Calculated properties

Task: estimate the r2SCAN result for the (112̄0) surface plane of AlV₄MgC₂ (space group P6̄m2) (7.3 Å thick film).
Answer: mean nearest-neighbour distance 2.166 angstrom, slab thickness between the outermost nuclei 6.196 angstrom and smallest interatomic separation 1.893 angstrom

Task: estimate the r2SCAN result for the (112̄0) surface plane of NbTiHfN₃ (space group P3m1) (7.7 Å thick film).
Answer: mean nearest-neighbour distance 2.051 angstrom, slab thickness between the outermost nuclei 6.285 angstrom and smallest interatomic separation 1.964 angstrom

Task: estimate the r2SCAN result for the (100) surface plane of InCu₄Au₄ (space group I4/m) (4.0 Å thick film).
Answer: mean nearest-neighbour distance 2.499 angstrom, slab thickness between the outermost nuclei 3.064 angstrom and smallest interatomic separation 2.318 angstrom

Task: estimate the PBEsol result for the (11-20) surface of Au2SnSb (space group R3m) (8.3 Å film).
Answer: mean nearest-neighbour distance 2.742 angstrom, slab thickness between the outermost nuclei 6.636 angstrom and smallest interatomic separation 2.688 angstrom